We ran HSE06 on r2SCAN geometries on Cd on Al's site at the Al core of the 30° Shockley partial in AlP [F-43m] (Burgers vector 1/6⟨112⟩, line along ⟨110⟩, glide plane (111), core structure: glide set, with its core atoms paired along the line, one defect per 15.5 Å of line) (remark: not checked against measurements) and found that its thermodynamically stable defect charge state at the core, EF at 55% of the band gap above the VBM is 1 e, its most stable charge state in the bulk with the Fermi level 55% of the way up the gap is -1 e and its bulk defect level (0/-1) above Ev is 0.32 eV.

We ran HISS on a V_Hf center in ordered Hf₀.₅Zr₀.₅O₂ [Pc] (M_tot = 1 μ_B at q = -3, M_tot = 0 μ_B at q = -4) (remark: one charge is never the lowest (negative U); such barriers missed their lab check, and real ones can be far lower) and found that its classical activation energy for electron capture at charge -3, from the CC diagram is 0.94 eV and its Marcus electron-capture barrier, q = -3 is 0.79 eV.

When an O atom (neighbours Zn at 1.92 Å (which has 4 O), In at 2.08 Å (6 O), In at 2.09 Å (5 O)) in InGaZnO₄ (amorphous, quench rate = 270 K/ps) (defect-free, quenched sample 5, rearranged to a lower-energy structure, broadened by 1 eV, energy axis aligned to the experimental ZnO peak) is calculated with LAK with a full core hole on r2SCAN geometries (remark: such values missed their lab check; a learned potential made the glass), the rising-edge energy at 0.25 Mb in the O K-edge absorption spectrum is 531.39 eV, the O K-edge XAS centroid (528–548 eV) is 537.99 eV, the O K-edge NEXAFS peak position (1st of 2) is 534.1 eV and the energy of the 2nd of 2 peaks in the O K-edge XANES is 536.3 eV.

When cleavage through a sheet of interstitial H in the (111) plane of Rh [Fm3̄m] (1 H per primitive in-plane unit cell (planar density 15.99 × 10¹⁴ cm⁻²), electrically neutral cell, fracture plane between layers originally 2.19 Å apart) is calculated with RPBE on rescaled r2SCAN geometries (remark: not checked against measurements), the Griffith work of fracture after relaxation (both fracture surfaces together) is 1.929 J/m^2.

We ran harmonic transition-state theory on optB88-vdW//rev-vdW-DF2 on breakdown of OC(O)CC(O)O already adsorbed on platinum (111) into CC(O)O* and CO₂* (remark: the same calculation in rev-vdW-DF2 missed its lab check on barriers) and found that its 200 °C forward rate constant, log10(k/s⁻¹) is 6.1, its 300 °C forward rate constant, log10(k/s⁻¹) is 7.5, its 400 °C forward rate constant, log10(k/s⁻¹) is 8.4 and its log₁₀(k_−1/s⁻¹), reverse step, per site with θ = 1 for each reacting adsorbate, T = 300 °C is -3.2.

When the etch step (*O)SiF3 + HCl(g) + NH3(g) → *OH + NH3(g) + SiClF3(g) (HCl breaking the last Si-O back bond, with NH3 as the proton's relay; once the site has reacted with 1 HF) on α-quartz SiO2(0001) with 9.7 geminal silanols per nm² (1.44 nm² cell) is calculated with HSE06-D3(BJ)//r2SCAN+rVV10 with a ωB97M-V cluster correction (remark: not checked against measurements), the energy of the separated products relative to the separated reactants is 0.35 eV, the ΔE (separated reactants → adsorbed products) is -0.08 eV and the E(both gaseous products desorbed) − E(both adsorbed) is 0.44 eV.

When gaseous Ru(EtCp)(CO) (name: carbonyl(ethylcyclopentadienyl)ruthenium) is calculated with binary-encounter-Bethe (BEB) theory on G0W0 levels//ωB97X-D3(BJ) (remark: not checked against measurements), the electron-impact total ionization cross section (TICS) at 50 eV is 27.2 Å², the electron-impact total ionization cross section (TICS) at 70 eV is 28.6 Å², the electron-impact total ionization cross section (TICS) at 100 eV is 27.8 Å², the electron-impact total ionization cross section (TICS) at 200 eV is 22.1 Å², the electron-impact total ionization cross section (TICS) at 500 eV is 13.1 Å² and the electron-impact total ionization cross section (TICS) at 1000 eV is 7.93 Å².

When Oᵢ–Hf_La in hexagonal La₂O₃ (charge 0, spin 1/2, about Cs symmetry, nucleus: La with 8 O at 2.38 to 2.97 Å, 2.97 Å from the atom with the most spin, mean of 2 alike) is calculated with r2SCAN on HSE06 geometries (remark: this charge is never the stable one), the Voronoi spin population of the atom is -0.008 electrons.

We ran r2SCAN ΔSCF on Ge_Al–Ge_Al in alpha-Al₂O₃ (charge 0, atom: O with 2 Al at 1.83 to 1.87 Å and 1 Ge at 1.91 Å, 1.9 Å from the defect) (remark: such values missed their lab check) and found that its O 1s XPS chemical shift relative to the defect-free host is -0.35 eV, its initial-state O 1s binding-energy shift with respect to the pristine crystal is 0.17 eV and its final-state contribution to the O 1s core-level shift relative to the perfect crystal is -0.52 eV.

We ran ωB97M-V//r2SCAN+rVV10 on Hf(NEtMe)4 adsorbed on bare GaAs(110) (associative (non-dissociative) adsorption at 0.55 nm⁻²) (remark: the same calculation in r2SCAN+rVV10 missed its lab check) and found that its electronic adsorption energy ΔE_ads, exothermic negative is -1.94 eV.

We ran ωB97X-D3(BJ) on the TS of the protolysis RhF₆(g) + HCOOH(g) → Rh(HCOO)F₅(g) + HF(g) (quartet path, step 3 of 3) and found that its d(H–F) for the bond formed by the reaction is 0.95 Å and its Mayer bond order (MBO) of the H–F bond created during the reaction is 0.89.

When Br trapped at a vacancy of Al in Ni₂Al₃ [P3̄m1] (lowest-energy Al site, Br coordinated by 5 Ni and 3 Al) is calculated with r2SCAN+rVV10 on rescaled r2SCAN geometries (remark: not checked against measurements; the lowest interstitial has a host atom off its site, which may take a high barrier to reach; includes the vacancy's move to another kind of site), the Eb of interstitial Br to the vacancy (no ZPE, Eb > 0 for attraction) is 3.40 eV and the trapping energy of interstitial bromine at the vacancy (positive if trapping is favourable, including r2SCAN zero-point energy) is 3.41 eV.

When HI adsorbed on Ru(0001) precovered with 9.8 CO per nm² (1.02 nm² cell) is calculated with optB88-vdW//rev-vdW-DF2 (remark: the same calculation in rev-vdW-DF2 missed its lab check on clean surfaces; an adsorbed state may be short-lived), the shift in adsorption energy vs. the clean surface (positive if weaker) is 0.19 eV.

When gaseous CrO2 (name: chromium dioxide) is calculated with binary-encounter-Bethe (BEB) theory on G0W0 levels//ωB97X-D3(BJ) (remark: not checked against measurements), the maximum total EI cross section is 7.15 Å² and the electron energy at the ionization cross section maximum is 96 eV.

When nitrogen on the oxygen site near the interface of a-SiO₂ on a-InGaZnO₄ (distance to interface 1 = 6.5 Å, in a-InGaZnO₄, nearest neighbors 1 × Ga, 1 × In, 1 × Zn) is calculated with HISS (remark: one site in one model; a metastable level in HSE06; the same calculation in HSE06 missed its lab check), the E(0/-1) − EV, with EV of amorphous InGaZnO₄ is 2.45 eV.

We ran r2SCAN on an O atom (bonded to 1 In and 3 Ga; 3.61 Å from the defect) at interstitial H (charge +1; as a hydroxyl; nearest metals Zn at 2.4 Å, Ga at 2.5 Å, In at 2.6 Å, In at 2.8 Å and In at 2.9 Å) in amorphous In-Ga-Zn oxide (In:Ga:Zn = 4:1:1) (remark: such values missed their lab check; a learned potential made the glass) and found that its oxygen-17 quadrupolar coupling C_Q is -3.30 MHz and its η (EFG) is 0.85.

When interstitial oxygen near the interface between amorphous Al₂O₃ and the underlying amorphous InGa₃Zn₂O₈ (depth of 0.2 Å in amorphous InGa₃Zn₂O₈ from interface 1, 1 O neighbor(s) in charge state +2, 2 Ga and 2 Zn neighbor(s) in charge state -2, EF = E_VBM of a-InGa₃Zn₂O₈, referenced to molecular O₂) is calculated with r2SCAN (remark: one site in one model; its depth differs with its charge; not checked against measurements), the formation energy of the -1 charge state is 1.79 eV and the formation energy of the -2 charge state is 2.62 eV.

When an O atom (of a hydroxyl; neighbours Ga at 1.91 Å (which has 4 O), Ga at 1.94 Å (5 O); H at 0.997 Å; 1.0 Å from the defect) at interstitial H (charge +1; as a hydroxyl; nearest metals Ga at 2.4 Å, Ga at 2.5 Å, Ga at 2.5 Å, Zn at 2.6 Å and In at 3.1 Å) in a-In–Ga–Zn–O with cation ratio In:Ga:Zn = 1:3:2 (spectrum broadened by 1 eV, photon energies calibrated using the experimental ZnO peak) is calculated with r2SCAN with half a core hole (remark: such values missed their lab check; a learned potential made the glass), the rising-edge energy at 0.25 Mb in the O K-edge absorption spectrum is 534.30 eV, the O K-edge XAS centroid (528–548 eV) is 540.64 eV, the O K-edge NEXAFS peak position (1st of 2) is 536.4 eV and the energy of the 2nd of 2 peaks in the O K-edge XANES is 540.8 eV.

We ran HSE06 on r2SCAN geometries on an O atom (bonded to 2 Ga; 2.77 Å from the defect) at an O vacancy holding one H (charge +1; as H on metal; the missing O was bonded to 3 Ga; nearest metals Ga at 1.9 Å, Ga at 2.0 Å, Ga at 2.4 Å, Ga at 2.8 Å and Ga at 3.6 Å) in amorphous Ga2O3 (remark: such values missed their lab check; a learned potential made the glass; the sign means little, as η is near 1) and found that its oxygen-17 quadrupolar coupling C_Q is -4.86 MHz.

We ran HSE06 on r2SCAN geometries on interstitial Ti at the Frank partial of vacancy type in Si [Fd-3m] (Burgers vector 1/3⟨111⟩, line along ⟨110⟩, fault plane (111), core structure: 5/7 ring, with every atom fourfold, one defect per 15.4 Å of line) (remark: the same calculation in r2SCAN missed its lab check) and found that its defect–dislocation interaction energy, attraction counted as positive, Fermi energy 0.17 eV above the valence band edge is 0.63 eV and its defect–dislocation interaction energy, attraction counted as positive, Fermi energy 0.92 eV above the valence band edge is 0.96 eV.

We ran DLPNO-CCSD(T)/CBS//B3LYP-D4 plus ωB97M-V/SMD solvation on the reaction in which H₂O₂ oxidizes the Si-Si bond of the silicon model cluster SiH(SiH₃)₂-SiH₃ in water (extra explicit H2O: 2, etchant: 1 mol/L, reaction type: multistep oxidation) (remark: this method missed its lab check; the change with temperature is unreliable) and found that its lg(k/s⁻¹) per bond from Eyring theory at 80 °C and c(etchant) = 1 mol/L is -8.6.

We ran r2SCAN on a Zn atom (bonded to 4 O; 3.40 Å from the defect) at an O vacancy (charge +2; the missing O was bonded to 2 Ga and 1 Zn; nearest metals Zn at 1.8 Å, Ga at 2.0 Å, Ga at 2.4 Å, Ga at 3.0 Å and Zn at 3.2 Å) in amorphous Ga-Zn oxide (Ga:Zn = 1:1) (remark: not checked against measurements; a learned potential made the glass; without the cell's charged background, about 0.2 eV higher per unit of positive charge; with the core hole its sign may differ) and found that its initial-state Zn 1s binding energy relative to the average for zinc in the defect-free film is 0.31 eV and its Zn 1s binding energy shift in the initial-state approximation, relative to the same atom without the defect is 0.14 eV.

We ran r2SCAN on HSE06 geometries on Mo on In's site in bixbyite In2O3 [Ia-3] (charge +1, spin 1, on the In site with 6 O at a mean 2.19 Å, about C2 symmetry, nucleus: In with 6 O at 2.12 to 2.30 Å, 3.39 Å from the atom with the most spin, mean of 2 alike) and found that its CQ(¹¹⁵In) is -86.3 MHz and its Voronoi spin population of the atom is 0.007 electrons.

We ran r2SCAN+rVV10 on a shorted capacitor of wurtzite Al0.67Sc0.33N (0001) on Pt(111) and under Hf-ended HfN(111) (8 cation planes thick, ordered alloy with zigzag chains of the rarer cation, fcc Pt and rock-salt HfN strained to fit the film, abrupt single-domain model, polarized toward the top interface) (remark: not checked against measurements) and found that its out-of-plane electric field in the film (negative when opposite to the polarization) is -7.7 MV/cm.